First-principles data

formula	functional	remark	transition-state N–H bond length for the bond being broken [Å]	imaginary frequency of the transition state (magnitude, rigid slab) [1/cm]	q_Bader(ads) at the TS [e]	ZPE difference between transition state and initial state [eV]
elementary step Hf(NH3)F* → Hf(NH2)F* + H* at the Hf/N-terminated (100) surface of HfN	rev-vdW-DF2	the barrier may be too low, as DFT didn't follow the whole path	1.27	1109	-0.14	-0.16